Computed values

Formula; System; Theory; Remark; Change in ionisation energy from the bare film (from the bulk band edge, mean of both faces) [eV]
a free-standing (101) film of 8 cation layers cut from polar orthorhombic (Pca21) Hf0.5Zr0.5O2; polar axis c, Hf and Zr in alternate planes, with 3 H2O taken up on each face per 37 Å² cell; one-shot HSE06 on r2SCAN+rVV10 orbitals and geometries; "not checked against measurements; the bare film is only metastable; it may have no barrier to the lower form; sensitive to the arrangement of H; only metastable"; -0.40
a free-standing (101) film of 8 cation layers cut from polar orthorhombic (Pca21) ZrO2; polar axis c, with 1 × (Cl⁻ added on the positive face and H⁺ added on the negative face) per 37 Å² cell; r2SCAN+rVV10; "not checked against measurements; the bare film is only metastable; sensitive to the arrangement of H"; -0.07